First-principles data

| compound | space group | functional | net magnetization [μ_B/atom] |
|---|---|---|---|
| RbLi2Bi2SbTe3Se3 | Cm | r2SCAN+rVV10 | 0.00 |
| ThZrO4 | P2/c | DFT-r2SCAN | 0.00 |
| Sc3Nb2Bi3 | P63/mcm | r2SCAN+rVV10 | 0.00 |
| Li3InN2 | Ia-3 | DFT-r2SCAN | 0.00 |
| RbNbO3 | P2/c | DFT-r2SCAN | 0.00 |
| YCrWO6 | Pna21 | DFT-r2SCAN | 0.00 |
| MgZnAl2As2Te2 | Pmc21 | DFT-r2SCAN | 0.00 |
| RaTi4O3N3 | I4/mmm | DFT-r2SCAN | 0.02 |
| PbMg39O40 | P-1 | DFT-r2SCAN | 0.00 |
| Zn8Be23GeTe32 | P-42m | r2SCANh | 0.00 |
| MoCoB | Pnma | DFT-r2SCAN | 0.00 |
| LiInAlSbO6 | Pna21 | r2SCAN+rVV10 | 0.00 |
| KNb8O14 | P-3m1 | DFT-r2SCAN | 0.00 |
| SrCO3 | R3m | r2SCAN+rVV10 | 0.00 |
| YHf2Ta6N10 | Pm | DFT-PBEsol | 0.00 |
| Sc3Zr2Sn3 | P63/mcm | DFT-r2SCAN | 0.00 |